Simulation summary

InGaZnO4 with an amorphous structure, O atom (bonded to 2 In and 2 Zn; 2.86 Å from the defect) at an O vacancy holding one H (charge +1; as H on metal; the missing O was bonded to 1 In, 1 Ga and 2 Zn; nearest metals Zn at 2.1 Å, Ga at 2.1 Å, In at 2.1 Å, Zn at 2.3 Å and Zn at 3.3 Å)
functional: r²SCAN
remark: not checked against measurements; a learned potential made the glass; without the cell's charged background, about 0.2 eV higher per unit of positive charge; with the core hole its sign may differ
initial-state O 1s core-level shift (CLS) from the mean O binding energy in the defect-free film: 0.51 eV
initial-state O 1s core-level binding energy shift relative to the same atom in the defect-free structure: 0.06 eV

amorphous multicomponent oxide with In, Ga and Zn cations in a mole ratio of 4:2:3, O atom (bonded to 4 In; 3.86 Å from the defect) at interstitial H (charge -1; as a hydroxyl; nearest metals Zn at 2.5 Å, In at 2.5 Å, In at 2.5 Å, In at 2.7 Å and Zn at 2.9 Å)
functional: r²SCAN
remark: not checked against measurements; a learned potential made the glass; it may ionize in a larger cell; metals trap two of the electrons, and in HSE06 such forms are almost never as stable as charge +1; without the cell's charged background, about 0.2 eV higher per unit of positive charge; with the core hole its sign may differ
initial-state O 1s core-level shift (CLS) from the mean O binding energy in the defect-free film: -0.07 eV
initial-state O 1s core-level binding energy shift relative to the same atom in the defect-free structure: 0.04 eV

amorphous In-Ga-Zn oxide (In:Ga:Zn = 2:1:2), O atom (bonded to 2 Ga and 2 Zn; to 2 Ga and 1 Zn without the defect; 3.73 Å from the defect) at interstitial H (charge -1; as H on metal; nearest metals Ga at 1.7 Å, Ga at 1.8 Å, In at 2.7 Å, Zn at 3.0 Å and Ga at 3.3 Å)
functional: r²SCAN
remark: not checked against measurements; a learned potential made the glass; usually not the lowest form at this charge; without the cell's charged background, about 0.2 eV higher per unit of positive charge; with the core hole its sign may differ
initial-state O 1s core-level shift (CLS) from the mean O binding energy in the defect-free film: -0.02 eV
initial-state O 1s core-level binding energy shift relative to the same atom in the defect-free structure: -0.12 eV

amorphous multicomponent oxide with In, Ga and Zn cations in a mole ratio of 1:1:4, O atom (bonded to 1 In and 3 Zn; 2.98 Å from the defect) at an O vacancy holding two H (charge 0; as two H on metals; the missing O was bonded to 1 Ga and 2 Zn; nearest metals Zn at 1.8 Å, Zn at 1.9 Å, Ga at 2.4 Å, Zn at 3.3 Å and Ga at 3.3 Å)
functional: r²SCAN
remark: not checked against measurements; a learned potential made the glass; with the core hole its sign may differ
initial-state O 1s core-level shift (CLS) from the mean O binding energy in the defect-free film: 0.21 eV
initial-state O 1s core-level binding energy shift relative to the same atom in the defect-free structure: 0.19 eV

amorphous ternary oxide containing gallium and zinc in a mole ratio of 1 to 2, O atom (bonded to 2 Ga and 1 Zn; 2.66 Å from the defect) at interstitial H (charge -1; as H on metal; nearest metals Ga at 1.6 Å, Zn at 1.8 Å, Zn at 2.8 Å, Ga at 2.9 Å and Ga at 2.9 Å)
functional: r²SCAN
remark: not checked against measurements; a learned potential made the glass; usually not the lowest form at this charge; without the cell's charged background, about 0.2 eV higher per unit of positive charge; with the core hole its sign may differ
initial-state O 1s core-level shift (CLS) from the mean O binding energy in the defect-free film: 0.19 eV
initial-state O 1s core-level binding energy shift relative to the same atom in the defect-free structure: -0.19 eV

amorphous In-Ga-Zn oxide (In:Ga:Zn = 3:1:2), O atom (bonded to 1 In, 2 Ga and 1 Zn; 3.10 Å from the defect) at an O vacancy (charge 0; the missing O was bonded to 2 In and 1 Ga; nearest metals In at 1.5 Å, In at 1.6 Å, Ga at 2.9 Å, Ga at 3.1 Å and In at 3.4 Å)
functional: r²SCAN
remark: not checked against measurements; a learned potential made the glass; it may ionize in a larger cell; includes a lasting rearrangement of the glass; with the core hole its sign may differ
initial-state O 1s core-level shift (CLS) from the mean O binding energy in the defect-free film: 0.22 eV
initial-state O 1s core-level binding energy shift relative to the same atom in the defect-free structure: -0.02 eV

amorphous multicomponent oxide with In, Ga and Zn cations in a mole ratio of 1:3:6, O atom (bonded to 1 In, 2 Ga and 1 Zn; 2.99 Å from the defect) at an O vacancy holding one H (charge -1; as H on metal; the missing O was bonded to 1 Ga and 2 Zn; nearest metals Ga at 1.5 Å, Zn at 1.7 Å, Zn at 1.8 Å, Zn at 2.7 Å and Ga at 3.3 Å)
functional: r²SCAN
remark: not checked against measurements; a learned potential made the glass; metals trap two of the electrons, and in HSE06 such forms are almost never as stable as charge +1; without the cell's charged background, about 0.2 eV higher per unit of positive charge; with the core hole its sign may differ
initial-state O 1s core-level shift (CLS) from the mean O binding energy in the defect-free film: 0.14 eV
initial-state O 1s core-level binding energy shift relative to the same atom in the defect-free structure: -0.17 eV

amorphous ternary oxide containing gallium and zinc in a mole ratio of 1 to 1, O atom (bonded to 1 Ga and 2 Zn; 3.21 Å from the defect) at interstitial H (charge -1; as H on metal; nearest metals Zn at 1.7 Å, Zn at 1.9 Å, Ga at 2.4 Å, Ga at 3.2 Å and Zn at 3.3 Å)
functional: r²SCAN
remark: not checked against measurements; a learned potential made the glass; usually not the lowest form at this charge; without the cell's charged background, about 0.2 eV higher per unit of positive charge; with the core hole its sign may differ
initial-state O 1s core-level shift (CLS) from the mean O binding energy in the defect-free film: -0.20 eV
initial-state O 1s core-level binding energy shift relative to the same atom in the defect-free structure: -0.06 eV